Computed values

1. ZB GaAs: r2SCAN+D3(BJ) computed band gap 1.1 eV; vs experiment: band gap = 1.42 eV (cubic, direct)
2. ZrSnSSe3 (P3m1): LDA computed band gap 0.3 eV
3. SnMgGe2O4 (Cm): rev-vdW-DF2 volume 14 Å³ per atom
4. Cu3CdO4, nanosheet: PBEsol density of states within about 0.2 eV of the Fermi level 0.285 states/eV per atom
5. Sn5MgO6 (P4mm): PBE+D3(BJ) volume 17 Å³ per atom
6. Ni3IrSiGe3 (Pm): r2SCAN density 9.376 g/cm³, mean distance to the nearest neighbour 2.348 Å, lattice constant a 5.296 Å, lattice constant b 3.452 Å, lattice constant c 5.951 Å, β of the conventional cell 90.36 °
7. cubic perovskite MoCaO3, at p = 3 GPa: PBE (remark: without LO-TO splitting) highest zone-center phonon 677 cm⁻¹
8. Sn2CSi5 (Cmm2), -1% uniaxial strain parallel to [100]: WC (remark: doubtful) energy relative to the unstrained cell 0.560 meV/atom
9. GeSi2N4 (Pm), biaxially strained by -3% in the (100) plane: PBEsol lattice constant a 7.844 Å, lattice constant b 2.880 Å, lattice constant c 7.537 Å, density 4.101 g/cm³, mean distance to the nearest neighbour 1.736 Å, shortest distance from N to its first shell of neighbours 1.706 Å
10. AlInTe3 (R-3): PBE (remark: doubtful) density of states within about 0.2 eV of the Fermi level 0.021 states/eV per atom
11. NaOH (Pbcm), biaxially strained by +0.75% in the (010) plane: PBEsol hole mass (harmonic mean over directions) 1.340 m_e
12. AgAu (P-6m2): PBE density of states within about 0.2 eV of the Fermi level 0.292 states/eV per atom, mean Fermi velocity 12.81 10⁵ m/s, energy relative to the R-3m structure -14.62 meV/atom
13. MoWS2Se2 (P3m1), at p = 1 GPa: PET-MAD-S 1.6+D3(BJ) (machine-learned potential) volume 19 Å³ per atom
14. Al4Te2SeS, nanosheet: PBE (remark: doubtful) electron affinity 3.8 eV
15. Al3In3Sc2N8 (Cmm2), applied [100]–[001] shear of +2.25%: LDA energy relative to the unstrained cell 1.717 meV/atom, shear stress 1.899 GPa
16. GeSSe (P3m1): PBE+D3(BJ) elastic constant C44 10.92 GPa, Poisson's ratio (Hill average) 0.268